First-principles data

formula & symmetry & functional & remark & formation energy per atom [eV/atom] \\
\hline
Pt$_2$In$_3$ & P-3m1 & LDA & doubtful: it includes the strain energy of another functional's geometry & -0.41 \\